As measured, P4O10 (amorphous) has an optical gap of 8.6 eV (UV absorption edge). According to r2SCAN meta-GGA, P4O10 (R3c) has a computed band gap of 6.6 eV.
According to G0W0 with spin-orbit coupling, CsHBr2 (I4/mcm) has a computed band gap of 7.2 eV.
At the HSE06 hybrid DFT level, trigonal Sr$_2$TeCl$_2$ (#164) shows a computed band gap of 3.9 eV.
At the r²SCAN+rVV10 level, orthorhombic AcCrS$_3$ (#74) shows a computed band gap of 0.9 eV.
At the r2SCAN meta-GGA level, ScCuSi (Cmcm) shows a computed band gap of 0.0 eV.
At the G0W0 with spin-orbit coupling level, PtSnF6 (R-3) shows a computed band gap of 3.6 eV.
At the r²SCAN+rVV10 level, tetragonal Na$_4$Tl$_{15}$Te$_{20}$ (#75) shows a computed band gap of 0.0 eV.
At the r2SCAN meta-GGA level, tetragonal NaLaO$_2$ (#129) shows a computed band gap of 2.8 eV.